First-principles data

| formula | case | functional | remark | isotropic hyperfine coupling a$_{iso}$ of gallium-69 [MHz] | smallest-magnitude ⁶⁹Ga A-tensor principal value [MHz] | intermediate-magnitude ⁶⁹Ga A-tensor principal component [MHz] | gallium-69 principal hyperfine parameter A of largest magnitude [MHz] |
|---|---|---|---|---|---|---|---|
| amorphous Ga$_2$O$_3$ (a-Ga$_2$O$_3$) | Ga atom (neighbours O at 1.82, 1.87, 1.87 and 1.89 Å; nearest metal Ga at 2.82 Å; 2.04 Å from the defect) at an O vacancy (charge +1; the missing O was bonded to 3 Ga; nearest metals Ga at 1.9 Å, Ga at 2.0 Å, Ga at 2.2 Å, Ga at 3.1 Å and Ga at 3.3 Å) | LAK on r2SCAN geometries | not checked against measurements; a learned potential made the glass; the isotropic part lacks core polarization; this form is never the stable one in HSE06 | 123 | 114 | 115 | 141 |
| amorphous InGaZnO$_4$ (a-InGaZnO$_4$) | Ga atom (neighbours O at 1.91, 1.92, 2.04 and 2.08 Å; nearest metal In at 2.99 Å; 2.21 Å from the defect) with the most spin in its sphere at an O vacancy (charge +1; the missing O was bonded to 1 In and 2 Ga; nearest metals Ga at 2.2 Å, In at 2.3 Å, Ga at 2.9 Å, In at 2.9 Å and Zn at 3.6 Å) | r²SCAN | not checked against measurements; a learned potential made the glass; this method's Ga and In couplings were 30 to 70% too small in two measured radicals; the isotropic part lacks core polarization; this form is never the stable one in HSE06 | 1231 | 1184 | 1187 | 1323 |